| formula | symmetry | case | method | remark | result |
|---|---|---|---|---|---|
| zirconium disilicide (ZrSi2) | Cmcm, no. 63 | C49 structure with c < a < b, stretched along [100], all other stresses fully relaxed | r2SCAN | past the first instability in r2SCAN | bond length d of the most stretched Si–Si pair at a tensile strain of 10% 2.707 Å; bond length d of the most stretched Si–Si pair at a tensile strain of 12.5% 2.735 Å; bond length d of the most stretched Si–Si pair at a tensile strain of 15% 2.764 Å; bond length d of the most stretched Si–Si pair at a tensile strain of 17.5% 2.793 Å; bond length d of the most stretched Si–Si pair at a tensile strain of 20% 2.824 Å; bond length d of the most stretched Si–Si pair at a tensile strain of 22.5% 2.858 Å |
| amorphous SiO2 with 4.1 OH per nm² | - | band of the Si-O stretch of OH bonded to Si (mixed with the bend of OH bonded to Si; motion of the slab's own bonds; the higher in wavenumber of 2 such; one mode per cell) at the reacting site before the step O-H* + Si(nPr)(OMe)3 → O-Si(OMe)3* + C3H8, 1.5 nm² cell | rev-vdW-DF2 | such values missed their lab check in r2SCAN+rVV10; one small patch, and a learned potential made the glass | harmonic vibrational frequency 1039 cm-1 |
| m-hafnium oxide | - | complex of silicon substituting for hafnium and a lithium interstitial defect (Si_Hf–Li_i), charge 0, spin 1/2, about C1 symmetry, nucleus: O with 1 Si at 1.64 Å and 2 Hf at 2.10 to 2.19 Å, 1.64 Å from the atom with the most spin | r²SCAN on HSE06 geometries | this charge is never the stable one | electric quadrupole interaction constant eQV_zz/h of O-17 -2.91 MHz; Voronoi atomic spin population ρ 0.052 electrons |
| PtAl2 | Fm-3m | Sb migration by the vacancy mechanism, on Al's site, paired with a vacancy of Al | PBEsol on r²SCAN geometries | not checked against measurements; activation energies built on it missed their lab check | 3D migration barrier 1.28 eV; energy of the highest solute–vacancy exchange transition state above the lowest-energy solute–vacancy pair 1.28 eV |
| tetragonal (P42/nmc) Hf0.5Zr0.5O2 with Sc on 3.12% of the cation sites and P on 3.12% of the cation sites | - | stress-free, one quasi-random Hf15Zr15ScPO64 cell | PBEsol | the same calculation in r2SCAN+rVV10 missed its lab check | energy referenced to the polar Pca21 structure -17.7 meV per formula unit |
| wurtzite AlN with In on 12.5% of the cation sites and Y on 12.5% of the cation sites | - | stress-free, one quasi-random Al36In6Y6N48 cell, uniform polarization reversal through the layered hexagonal structure | r²SCAN+rVV10 | - | average volume per cation in the transition-state structure 22.45 Å³; lattice parameter ratio c/a of the transition-state structure 1.286; computed energy gap (at the transition state) 2.39 eV |
| amorphous In-Ga-Zn-O (In:Ga:Zn = 3:2:1) | - | Zn atom (bonded to 4 O; 3.68 Å from the defect) at an O vacancy with one H 6.8 Å away (charge +1; as H on metal; the missing O was bonded to 2 In, 1 Ga and 1 Zn; the metals nearest to the vacant site are Zn at 1.9 Å, In at 1.9 Å, Ga at 2.3 Å, In at 2.5 Å and In at 3.4 Å) | LAK on r²SCAN geometries | such values missed their lab check; a learned potential made the glass; includes a lasting rearrangement of the glass | ⁶⁷Zn C_Q 20.4 MHz |
| pristine Al(111) surface | - | reaction WF6 → WF5* + F* (dissociative adsorption), 1.10 nm² simulation cell | r²SCAN+rVV10 | - | ZPE shift of the initial-state adsorption energy (before reaction) -0.05 eV; ZPE(product) − ZPE(separated reactants) -0.02 eV |
| wurtzite GaN | P63mc | Mn on Ga's site next to Sc on Ga's site, charge 0, spin 2, about Cs symmetry, nucleus: Mn with 4 N at 1.92 to 2.04 Å, part of the defect and with the most spin | HSE06 | transition-metal guests' couplings missed their lab check; the orbital term is left out, and may be large | ⁵⁵Mn principal hyperfine coupling constant of smallest magnitude -54.6 MHz; ⁵⁵Mn A-tensor principal component (middle by magnitude) -110 MHz; largest-magnitude principal value of the ⁵⁵Mn hyperfine tensor -130 MHz; core-polarization (CP) term of the ⁵⁵Mn isotropic HFCC -234 MHz |
| initial complex of W(CH3)2F4 with Al(CH3)3 on the gas-phase ligand-exchange pathway to W(CH3)3F3 + Al(CH3)2F | - | total electron spin 0 | PW6B95-D3(BJ)//ωB97X-D3(BJ) | not checked against measurements | H − H(separated reactants) at 298 K -56.8 kJ mol⁻¹ |
| ordered Hf0.5Zr0.5O2 | Pc, no. 7 | complex of scandium substituting for hafnium and titanium substituting for hafnium (Sc_Hf–Ti_Hf), polar orthorhombic phase, Hf and Zr in alternate (001) planes, charge 0, spin 1/2, about C1 symmetry, nucleus: Sc with 7 O at 2.10 to 2.32 Å, part of the defect, 2.16 Å from the atom with the most spin | PBEsol on HSE06 geometries | transition-metal guests' couplings missed their lab check; a lower, rearranged state exists | isotropic ⁴⁵Sc hyperfine coupling constant A_iso -10.8 MHz; (A∥ − a_iso)/2 for the ⁴⁵Sc nucleus 0.19 MHz |
| initial complex of HfH3F with BH3 on the gas-phase ligand-exchange pathway to HfH4 + BH2F | - | total electron spin 0 | ωB97X-D3(BJ) | - | Mayer bond order of the additional H–B bond between the two reactants 0.67; Hirshfeld charge of the first reactant fragment 0.14 e |
| stibnite antimony trisulfide | Pnma, no. 62 | phosphorus interstitial defect (P_i), each chemical potential set to the energy per atom of the pure element | HSE06 | a lower state may be missing; an unsure finite-size correction; not checked against measurements | defect formation energy ΔHD,q (q = +5, EF = EV) -3.01 eV |
| amorphous Ga-Zn oxide (Ga:Zn = 1:1) | - | O atom (bonded to 1 Ga and 2 Zn at 1.80 to 1.96 Å), defect-free, quenched sample 4 | r²SCAN with semicore states | such values missed their lab check; a learned potential made the glass | nuclear quadrupole coupling constant C_Q of ¹⁷O 5.46 MHz |
| NiSi2 | Fm-3m | dissolved Ga, rich limits set by the pure elements or spontaneous vacancies, ignoring other compounds | optB86b-vdW on r²SCAN geometries | the same calculation in r2SCAN missed its lab check; this route is in doubt | equilibrium Ea for Si-vacancy-assisted diffusion from the ground-state site, Ni-rich 1.32 eV; equilibrium activation energy Q for diffusion via Si vacancies in the Si-rich limit, measured from its lowest-energy site 1.81 eV |
| amorphous indium zinc oxide with an atomic In:Zn ratio of 1:3 | - | O atom (bonded to 3 In and 1 Zn; 3.01 Å from the defect) at an O vacancy (charge 0; the missing O was bonded to 2 In and 1 Zn; nearest metals In at 2.0 Å, In at 2.1 Å, Zn at 2.6 Å, Zn at 2.8 Å and Zn at 3.4 Å) | r2SCAN | such values missed their lab check; a learned potential made the glass; it may ionize in a larger cell | nuclear quadrupole coupling constant C_Q of ¹⁷O -1.87 MHz; quadrupolar asymmetry 0.46 |
| Ti5Si3(0001) slab with one Zn atom substituted at the Ti site 3.8 Å below its Si/Ti-terminated surface | - | - | RPBE on rescaled rev-vdW-DF2 geometries | the same calculation in rev-vdW-DF2 missed its lab check on pure metals | substitution energy of Zn for Ti relative to bulk Zn and bulk Ti 1.58 eV |
| LiF(100) surface | - | ligand transfer F* + ZrCl4 → Cl* + ZrFCl3, which hands Cl to a top Li atom (originally bonded to 5 F), in-plane supercell area: 1.18 nm2 | HSE06-D3(BJ)//r²SCAN+rVV10 | not checked against measurements | lowest bound-state energy found, referenced to the separated reactants -1.48 eV; energy of the separated products relative to the most strongly bound state found 1.45 eV |
| diffusion of the pair of substitutional Mo and a vacancy on Al sites along the Σ3 (112)[1-10] symmetric tilt grain boundary in L12 Al3Sc | - | - | RPBE | not checked against measurements | Em along [1-10] 2.35 eV; Em along [11-1] 2.34 eV; lowest activation energy for migration along the boundary minus that in the bulk 0.43 eV; migration barrier in the easiest direction minus the bulk's, plus the segregation energy -0.63 eV |
| amorphous In-Ga-Zn-O (In:Ga:Zn = 3:1:1) | - | O atom (bonded to 2 In and 1 Ga; 3.58 Å from the defect) at an O vacancy with one H 3.6 Å away (charge -1; as H on metal; the missing O was bonded to 3 In; the metals nearest to the vacant site are Ga at 1.7 Å, In at 1.7 Å, In at 2.3 Å, In at 3.1 Å and In at 3.1 Å) | LAK on r²SCAN geometries | such values missed their lab check; a learned potential made the glass; it may ionize in a larger cell; metals trap two of the electrons, and in HSE06 such forms are almost never as stable as charge +1 | nuclear quadrupole coupling constant C_Q of ¹⁷O 5.30 MHz |
| dissociation of adsorbed Ni(CH2CHCH2)(CH2CHCH) into adsorbed Ni(CH2CHCH2) and CH2CHCH on Ni/Si-terminated NiSi(010) (lattice parameters b < a < c) | - | - | RPBE//rev-vdW-DF2 | this method puts whole depositions too far uphill | ΔEr (each adsorbed species calculated separately) -0.94 eV |
| amorphous indium zinc oxide with an atomic In:Zn ratio of 1:5 | - | O atom (bonded to 1 In and 3 Zn; 3.23 Å from the defect) at an O vacancy holding one H (charge +1; as H on metal; the missing O was bonded to 4 Zn; nearest metals Zn at 1.9 Å, Zn at 2.0 Å, Zn at 2.2 Å, Zn at 2.3 Å and Zn at 2.7 Å) | HSE06 on r²SCAN geometries | such values missed their lab check; a learned potential made the glass | nuclear quadrupole coupling constant C_Q of ¹⁷O 2.31 MHz |
| atomically adsorbed hydrogen on O-covered NbSi2(10-12) (Si-terminated, initial O coverage 13.7 per nm²) | - | periodic surface cell of 1.53 square nanometres | RPBE//rev-vdW-DF2 | the same calculation in rev-vdW-DF2 missed its lab check on clean surfaces; the surface itself rearranges; the layer rearranges into a lower form than its reference; may include a further rebuilding of the surface | E_form (ref. H2(g)) -0.28 eV; adsorption energy penalty vs. the clean surface (positive = weaker binding) 0.03 eV |
| β-Ga2O3 | C2/m | Be on Ga's site, charge 0, at a 4-fold site of Ga, Cs symmetry | HSE06 at r²SCAN's lattice | - | mean Be–O distance (defect Be to 3 O neighbours) 1.620 Å |
| amorphous indium gallium oxide with an atomic In:Ga ratio of 1:1 | - | O atom (bonded to 2 In and 2 Ga at 1.88 to 2.43 Å), defect-free, melt-quenched sample 6 | LAK on r²SCAN geometries | such values missed their lab check; a learned potential made the glass | nuclear quadrupole coupling constant C_Q of ¹⁷O -3.70 MHz |
| amorphous In-Ga oxide (In:Ga = 2:1) | - | In atom (neighbours O at 2.11, 2.14, 2.22, 2.25, 2.28 and 2.29 Å; nearest metal Ga at 3.14 Å; 2.23 Å from the defect) at an O vacancy (charge +2; the missing O was bonded to 2 In and 1 Ga; nearest metals In at 2.2 Å, In at 2.2 Å, Ga at 2.9 Å, In at 3.1 Å and Ga at 3.2 Å) | r²SCAN ΔSCF | not checked against measurements; a learned potential made the glass; without the cell's charged background, about 0.2 eV higher per unit of positive charge | In 3d binding energy relative to the average for indium in the defect-free film 0.21 eV |
| adsorbate-free Ir(111) | - | band of the C-C stretch of CH bonded to two C and Ir (mixed with the skeletal bend at Ir bonded to two C and 9 Ir; the 3rd highest in wavenumber of 3 such; one mode per cell) at the reacting site after the step RuCp2 → Ru(C5H5)* + C5H5*, slab model with a cell area of 1.0 nm² | rev-vdW-DF2 | the product may have lower forms | average length of the stretching bonds 1.481 Å |
| AlCl3 adsorbed on Al-terminated Al3Ti(110) precovered with 6.4 I per nm² | - | periodic surface cell of 1.4 square nanometres | rev-vdW-DF2 | an adsorbed state may be short-lived; the layer has a lower arrangement that the search missed | net Bader charge of the adsorbate -0.08 e; adsorbate-induced work function change 0.80 eV; ω_max of the adsorbate (harmonic) 550 cm-1 |
| germanium telluride (GeTe) | R3m, no. 160 | polar rhombohedral structure, in uniaxial strain normal to (10-10), lateral lattice held | r2SCAN | - | volume change at 4.5% tensile strain 4.5 %; volume change at 6% tensile strain 6.0 % |
| amorphous Zn2SiO4 | - | reaction Si-O + H2 → Si-H + H-O of one molecule with one Si-O bond, at one 1.68 Å bond picked as typical, with the attacked Si bonded to 4 O, and the leaving O to 1 Si and 3 Zn at angles of 87°, 108° and 108° to the bond | PBE0-D3(BJ) on r²SCAN+rVV10 geometries | not checked against measurements; a learned potential made the glass; the search is unsure in glasses with a metal | relative energy ΔE of the reactant complex (free gas + empty glass = 0) 0.03 eV |
| otherwise H-terminated Si(001)-2×1 | - | band of the Si-Si stretch of SiH3 bonded to Si (mixed with the motion of the slab's own bonds; one mode per cell) at the reacting site after the step Si2H6(g) → SiH3* + SiH3* (at the two atoms of one dimer (bare Si and bare C)), slab model with a cell area of 2.4 nm² | rev-vdW-DF2 | the product may have lower forms | average length of the stretching bonds 2.353 Å |
| transition state for gas-phase ligand exchange between ZrF4 and SiH(CH3)3 to give ZrHF3 and SiF(CH3)3 | - | singlet reaction channel | ωB97X-D3(BJ) | - | imaginary frequency magnitude 149 cm-1; Zr–Si bond length (additional bond between the reactants) 2.96 Å; Mayer bond order of the additional Zr–Si bond between the two reactants 0.20; Hirshfeld charge of the first reactant fragment -0.12 e |